Simulation summary

the Cu₆Au₅Mn (001) surface [Immm, no. 71] (11.8 Å slab) was studied in DFT-HSE06, where its net magnetization equals 0.37 Bohr magnetons per atom.

Within DFT-HSE06, the neutral point defect Vac(Hf) (site 2 of 2) in TiHf₂GeO₈ [P2, no. 3] (36 atoms per supercell) is found to have a mean outward NN displacement Δr around the defect of 0.265 angstrom and a largest atomic shift in the host crystal of 0.850 angstrom.

Al₂SiSe [I-42d, no. 122] was studied in PET-OMAD-S+D3(BJ) (machine-learned potential), where its C44 equals 39.35 GPa, its Poisson's ratio (Hill) equals 0.292, its vL (polycrystal) equals 5.997 km/s, its S-wave velocity of the polycrystalline material equals 3.250 km/s and its θD from the mean sound velocity equals 381.6 K.

the SnPt₅ (100) surface [C2/m, no. 12] (8.3 Å slab) was studied in HISS (remark: doubtful: it includes the strain energy of another functional's geometry), where its γ_surf equals 1.89 J/m^2.